amorphous InGaZnO4, O atom (bonded to 1 In, 1 Ga and 1 Zn; 3.22 Å from the defect) at an O vacancy holding one H (charge -1; as H on metal; the missing O was bonded to 3 In; nearest metals In at 1.9 Å, In at 2.0 Å, In at 2.2 Å, Zn at 3.0 Å and In at 3.1 Å) / LAK on r2SCAN geometries (remark: such values missed their lab check; a learned potential made the glass; it may ionize in a larger cell; metals trap two of the electrons, and in HSE06 such forms are almost never as stable as charge +1) / quadrupole coupling C_Q of ¹⁷O: 4.08 MHz